DFT results

Q: What does PET-OMAD-S+D3(BJ) (machine-learned potential) give for Ga7P4Sb3 (No. 8) (Cm-ordered, unlike-pair fraction 57%)?
A: The relative energy vs. the Cm ordering with 52% heteroatomic pairs is -6.219 meV atom⁻¹.